Computed values

A hydrogen interstitial in wurtzite AlN (space group #186) was studied in DD-RSH-CAM (remark: this method missed its lab check), where its transition level above valence band (+1/-1) equals 3.90 eV and its transition level below conduction band (+1/-1) equals 2.50 eV. A tungsten interstitial in ferroelectric orthorhombic HfO₂ was studied in hybrid DFT (HSE06) (remark: a lower state may be missing; spin-orbit coupling matters here, and is left out; less sure for a partly filled d or f shell; a charge may not be stable; the host's gap may be too narrow; this method missed its lab check), where its transition level above valence band (+4/+3) equals 2.71 eV, its transition level below conduction band (+4/+3) equals 3.36 eV, its transition level above valence band (+3/+2) equals 2.81 eV and its transition level below conduction band (+3/+2) equals 3.27 eV. Within rev-vdW-DF2, Cl adatom on a freestanding 1T-phase ZrS₂ monolayer (remark: a carrier spreads over the cell; one charge is never the lowest in HSE06 (negative U); its spin or shape changed in this method; such values missed their lab check) is found to have a transition level above valence band (+1/0) of 0.56 eV, a transition level below conduction band (+1/0) of 0.58 eV, a transition level relative to the vacuum level (+1/0) of -6.04 eV, a transition level above valence band (0/-1) of 0.20 eV, a transition level below conduction band (0/-1) of 0.94 eV and a transition level relative to the vacuum level (0/-1) of -6.39 eV. Cl on C's site next to interstitial H in 4H-SiC (space group P63mc) (in its lowest form at each charge) was studied in DFT (r2SCAN) (remark: its two charges lie on unlike sites or axes; not checked against measurements), where its transition level above valence band (+1/0) equals 2.09 eV, its pressure coefficient of the transition level's height above the valence band (+1/0) equals 3 meV/GPa and its pressure coefficient of the transition level's depth below the conduction band (+1/0) equals -1 meV/GPa. Within HSE06 + a hydrogenic model with r²SCAN's band mass, a tin-for-indium substitution in ZnInGaO₄ (space group #160) (remark: the host's gap may be too narrow; this method missed its lab check) is found to have a transition level above valence band (+1/0) of 3.01 eV and a transition level below conduction band (+1/0) of 0.03 eV. Within G0W0 from r²SCAN + r²SCAN relaxation energies, a palladium interstitial in m-ZrO₂ (remark: a lower state may be missing; less sure for a partly filled d or f shell; an unsure finite-size correction; the carriers may be the host's own; a charge may not be stable; the host's gap may be too narrow; not converged with the cell's size; not checked against measurements) is found to have a transition level above valence band (+4/+3) of 0.34 eV. Within hybrid DFT (HSE06), substitutional palladium in diamond cubic Si (space group #227) (most favourable atomic arrangement for each defect charge) is found to have a transition level above valence band (+2/+1) of 0.06 eV, a pressure coefficient of the transition level's height above the valence band (+2/+1) of -6 meV/GPa and a pressure coefficient of the transition level's depth below the conduction band (+2/+1) of -12 meV/GPa. When Si (Fd-3m) is measured, the defect level above the valence band is 0.14 eV (single crystal, for Pd, double donor, substitutional). Within r²SCAN+rVV10 + SOC, an adatom of Ti on free-standing monolayer 2H-WS2 (remark: the same atoms are lower as another defect; such values missed their lab check) is found to have a transition level above valence band (+1/0) of 1.06 eV, a transition level below conduction band (+1/0) of 0.65 eV, a transition level relative to the vacuum level (+1/0) of -4.66 eV, a transition level above valence band (0/-1) of 2.04 eV, a transition level below conduction band (0/-1) of -0.33 eV and a transition level relative to the vacuum level (0/-1) of -3.68 eV. A sodium interstitial in zincblende BN was studied in hybrid DFT (HSE06) (remark: the carriers may be the host's own; a lower state may be missing; the host's gap may be too narrow; this method missed its lab check), where its transition level above valence band (+1/0) equals 4.76 eV and its transition level below conduction band (+1/0) equals 1.03 eV. Within G0W0 from r²SCAN + r²SCAN+rVV10 relaxation energies, a hydrogen interstitial in 2H-MoSe₂ (remark: not converged with the cell's size; not checked against measurements) is found to have a transition level above valence band (+1/0) of 1.01 eV. N_O in amorphous In-Ga-Zn-O (In:Ga:Zn = 4:2:3) (on a threefold-coordinated O site with In neighbors at 2.07, 2.10 and 2.17 Å in the pristine host) was studied in hybrid DFT (HSE06) (remark: a learned potential made the glass; not checked against measurements, and a related check on crystals missed; one site in one model), where its transition level above valence band (+1/-1) equals 1.74 eV. an extra Co atom in hydrogenated amorphous silicon nitride (SiN:H) with 20% H (mean over cells' lowest sites) was studied in DD-PBE0 on r²SCAN geometries (remark: not checked against measurements; the glass is a bond-switching model; this method may prefer other sites), where its transition level above valence band (+1/-1) equals 3.59 eV. Within rev-vdW-DF2, O₂_Se in free-standing monolayer 1T-ZrSe₂ (remark: the same atoms are lower as another defect; such values missed their lab check) is found to have a transition level above valence band (+2/0) of -0.84 eV, a transition level below conduction band (+2/0) of 1.30 eV, a transition level relative to the vacuum level (+2/0) of -6.60 eV, a transition level above valence band (0/-2) of 0.28 eV, a transition level below conduction band (0/-2) of 0.18 eV and a transition level relative to the vacuum level (0/-2) of -5.48 eV. Within DD-RSH-CAM, an argon interstitial in C (space group #227) (remark: the carriers may be the host's own; a lower state may be missing; this method missed its lab check) is found to have a transition level above valence band (+2/+1) of 1.08 eV, a transition level below conduction band (+2/+1) of 4.48 eV, a transition level above valence band (+1/0) of 1.57 eV and a transition level below conduction band (+1/0) of 3.99 eV. Within DFT (r2SCAN), an oxygen divacancy (Vac_{O}–Vac_{O}) in wurtzite ZnO (spin-polarized, total moment 0 μB at charge state +2 and 1 μB at charge state +1) (remark: one charge is never the lowest (negative U); this method missed its lab check) is found to have a transition level above valence band (+2/+1) of 1.12 eV and a transition level below conduction band (+2/+1) of 0.14 eV. A nitrogen interstitial in beta-Ga₂O₃ was studied in hybrid DFT (HSE06) (remark: a lower state may be missing; the host's gap may be too narrow; this method missed its lab check), where its transition level above valence band (+3/+1) equals 1.73 eV, its transition level below conduction band (+3/+1) equals 2.49 eV, its transition level above valence band (+1/0) equals 2.16 eV and its transition level below conduction band (+1/0) equals 2.06 eV. An oxygen vacancy defect in ordered Hf₀.₅Zr₀.₅O₂ (space group #7) (O position, neighbour shell 2 Hf + 1 Zr averaging 2.11 Å, spin moment 0 μB at q = +2, 1 μB at q = +1) was studied in DFT (r2SCAN) (remark: this method missed its lab check), where its transition level above valence band (+2/+1) equals 2.95 eV and its transition level below conduction band (+2/+1) equals 1.51 eV. Within DD-RSH-CAM, interstitial B in alpha-quartz SiO2 (space group P3221) (remark: a lower state may be missing; the host's gap may be too wide; this method missed its lab check) is found to have a transition level above valence band (+3/+1) of 4.57 eV, a transition level below conduction band (+3/+1) of 6.35 eV, a transition level above valence band (+1/-1) of 7.13 eV, a transition level below conduction band (+1/-1) of 3.80 eV, a transition level above valence band (-1/-2) of 9.62 eV and a transition level below conduction band (-1/-2) of 1.30 eV. Within r²SCAN+rVV10, potassium adatom on a single layer of InSe in vacuum, with no substrate (remark: depends on the cell's size; such values missed their lab check) is found to have a transition level above valence band (0/-1) of 2.67 eV, a transition level below conduction band (0/-1) of -0.60 eV and a transition level relative to the vacuum level (0/-1) of -3.60 eV. an adatom of Ti on free-standing monolayer 1T-HfS2 was studied in dielectric-dependent range-separated hybrid r²SCAN (remark: such values missed their lab check), where its transition level above valence band (-1/-2) equals 2.85 eV, its transition level below conduction band (-1/-2) equals 0.21 eV and its transition level relative to the vacuum level (-1/-2) equals -4.65 eV. CO at an selenium site in freestanding monolayer 2H-WSe₂ was studied in hybrid DFT (HSE06) (remark: such values missed their lab check), where its transition level above valence band (+1/0) equals -0.20 eV, its transition level below conduction band (+1/0) equals 2.28 eV, its transition level relative to the vacuum level (+1/0) equals -5.67 eV, its transition level above valence band (0/-1) equals 1.22 eV, its transition level below conduction band (0/-1) equals 0.86 eV and its transition level relative to the vacuum level (0/-1) equals -4.26 eV. Within r²SCAN+rVV10 + SOC, molybdenum interstitial embedded in the layer of an unsupported 2H-MoTe₂ monolayer (remark: such values missed their lab check) is found to have a transition level above valence band (+2/+1) of -0.49 eV, a transition level below conduction band (+2/+1) of 1.53 eV, a transition level relative to the vacuum level (+2/+1) of -5.44 eV, a transition level above valence band (+1/0) of 0.15 eV, a transition level below conduction band (+1/0) of 0.89 eV and a transition level relative to the vacuum level (+1/0) of -4.80 eV. Within G0W0 from r²SCAN + r²SCAN relaxation energies, a carbon interstitial in cubic perovskite SrTiO₃ (remark: the perfect host is probably unstable at 0 K; a lower state may be missing; a charge may not be stable; the host's gap is unsure; not converged with the cell's size; not checked against measurements) is found to have a transition level above valence band (-1/-2) of 3.21 eV. A nitrogen-for-fluorine substitution in α-CaF₂ was studied in r²SCAN with HSE06 band edges (remark: an unsure finite-size correction; the carriers may be the host's own; a charge may not be stable; the host's gap may be too narrow), where its transition level above valence band (+3/+2) equals 1.56 eV and its transition level below conduction band (+3/+2) equals 7.89 eV.